Simulation summary

Cl at the Σ9 (221)[1-10] symmetric tilt grain boundary in bcc Mo, one solute atom per 0.89 nm²
functional: r2SCAN
remark: only its sign was checked against measurements
Rice-Wang change in the work of separation per solute atom (negative if embrittling) (solute at its most stable site on either fracture surface): -4.25 eV
change in the work of separation per area (solute at its most stable site on either fracture surface): -0.76 J/m²